When UNi4Zn (space group F-43m, no. 216) (under biaxial strain of +2.4% in the (001) plane, other dimensions fixed) is calculated with DFT-r2SCAN, the DOS within ~0.2 eV of EF is 1.012 states/eV per atom, the E_strained − E_unstrained is 17.59 meV atom⁻¹ and the mean in-plane normal stress in the tension-positive convention is 8.731 GPa.
We ran TPSS on BaZnGa2In (space group I-4m2) and found that its DOS within ~0.2 eV of EF is 0.323 states/eV per atom.
We ran MS0 on NiAs-type ScTe (shear strain of +0.75% between the [1-100] and [11-20] directions) and found that its DOS within ~0.2 eV of EF is 0.719 states/eV per atom, its E_strained − E_unstrained is 0.132 meV atom⁻¹ and its τ_shear is 0.214 GPa.
When CaCu4In2Sn (space group R-3m, no. 166) is calculated with DFT-HSE06, the DOS within ~0.2 eV of EF is 0.340 states/eV per atom.
When Ba4PtLi (space group C2/m, no. 12) is calculated with r2SCAN+rVV10, the DOS within ~0.2 eV of EF is 0.843 states/eV per atom.
When WPt5 (space group P4/mmm, no. 123) is calculated with rSCAN, the DOS within ~0.2 eV of EF is 1.157 states/eV per atom.
We ran TPSS on TiNi4Al5 (space group P4/mmm, no. 123) (biaxial ε∥ = -1%, (001) plane) and found that its DOS within ~0.2 eV of EF is 0.499 states/eV per atom, its E_strained − E_unstrained is 1.925 meV atom⁻¹ and its mean in-plane normal stress in the tension-positive convention is -2.107 GPa.
When SmIr3B (space group Pm-3m) (+0.75% biaxial strain in the (001) plane) is calculated with DFT-PBEsol, the DOS within ~0.2 eV of EF is 2.042 states/eV per atom, the DOS spin polarization near EF is 74.20 %, the maximum site-projected spin moment is 5.136 Bohr magnetons, the E_strained − E_unstrained is 2.395 meV atom⁻¹ and the mean in-plane normal stress in the tension-positive convention is 3.378 GPa.